Computed values

According to HSE06@PBE, an atomically thin sheet of As₂S₃ (uniaxial ΔL/L0 = -1% along the in-plane direction orthogonal to a shortest lattice vector) has a conduction band minimum below the vacuum level of 3.08 eV.